Calculations on H at the grain boundary of a Σ5 (001) twist bicrystal of fcc Cu (interstitial impurity, 3.13 impurity atoms per nm²) with r2SCAN + Landauer transport (remark: this method missed its lab check on pure metals' clean boundaries; may not be converged) yield a solute contribution to the specific grain boundary resistance of 0.069 fΩ m², a Sharvin-corrected specific resistance of 0.227 fΩ m², a mean probability of electron backscattering at the interface of 20.1 % and a Landauer conductance per unit area of 0.8842 ×10¹⁵ S/m².
Calculations on H impurity at the bcc Mo Σ5 (310)[001] symmetric tilt GB (interstitial impurity, 6.37 impurity atoms per nm²) with r2SCAN + Landauer transport (remark: this method missed its lab check on pure metals' clean boundaries) yield a solute contribution to the specific grain boundary resistance of 0.149 fΩ m², a Sharvin-corrected specific resistance of 0.815 fΩ m², a mean probability of electron backscattering at the interface of 50.0 % and a Landauer conductance per unit area of 0.6136 ×10¹⁵ S/m².